DFT results

amorphous In-Ga-Zn-O (In:Ga:Zn = 10:1:1), O atom (bonded to 3 In; 3.15 Å from the defect) at an O vacancy holding two H (charge +2; as one H on metal and a hydroxyl; the missing O was bonded to 4 In; nearest metals In at 2.1 Å, In at 2.2 Å, In at 2.3 Å, In at 2.3 Å and In at 3.4 Å) by HSE06 on r2SCAN geometries (remark: such values missed their lab check; a learned potential made the glass) => C_Q(¹⁷O) 3.99 MHz
adsorbed CH₃ on Co/Si-terminated CoSi₂(110) by rev-vdW-DF2 (remark: this method missed its lab check on binding energies) => Gibbs adsorption energy within the harmonic approximation at 200 °C and 10 Pa -1.03 eV, Gibbs adsorption energy within the harmonic approximation at 300 °C and 10 Pa -0.79 eV, Gibbs adsorption energy within the harmonic approximation at 400 °C and 10 Pa -0.56 eV
layered hexagonal GaN doped with 8.33 cat% Sc, held flat, lattice-matched in plane to wurtzite (0001), biaxially strained by +3%, one SQS supercell (Ga₄₄Sc₄N₄₈) by DFT-r2SCAN (remark: the same calculation in HSE06 missed its lab check) => calculated bandgap energy (counting any defect levels) 2.00 eV
single hydrogen atom at an oxygen vacancy site in amorphous In-Ga-Zn oxide, cation ratio In:Ga:Zn = 5:1:6, 20 sites able to capture electrons sampled, E_F − E_CBM = 0 by DFT-HSE06 (remark: a learned potential made the glass; not checked against measurements) => proportion of sites with a stable charge of +1 100 %